According to r2SCAN+rVV10, TlScP₂Se₇ [C2] has a calculated least direct gap with spin-orbit coupling of 1.67 eV.